Calculated properties

formula, case, theory, remark, binding energy (positive if bound) relative to 2 separate atoms of interstitial H 5.1 Å into the amorphous Al2O3 (Fermi level at mid-gap of GaN) [eV]
complex of one oxygen vacancy and 2 hydrogen atoms near the interface of Al2O3 on GaN(0001), "amorphous Al2O3 on GaN(0001) (Ga face), interface no. 1, 1.1 Å from the interface into the Al2O3", r²SCAN, one site in one model; includes a wider rearrangement of the stack; a lower structure may be missing; not checked against measurements, -1.35